DFT results

crystal  case  functional  remark  ETS − E(separated reactants) [eV]  Ea from the adsorbed state [eV]  increase in TS energy caused by the inhibitor, relative to the uninhibited surface, each at its best site [eV]
amorphous Al2O3 with 7.2 OH per nm²  reaction O-H* + Mo(MeCp)(CO)2(NO) → O-Mo(CO)2(NO)* + MeCpH (Mo(MeCp)(CO)2(NO) = dicarbonyl(methylcyclopentadienyl)(nitrosyl)molybdenum) at a full inhibitor layer of aniline (bound by aniline + OH* → C6H6N* + H2O; 4.5 per nm²), less one molecule per cell,, 1.11 nm² cell  ωB97M-V//r2SCAN+rVV10  not checked against measurements; from a constrained structure, not a true saddle; one patch of a glass that a learned potential made; the slab has a lower form  4.04  4.76  3.42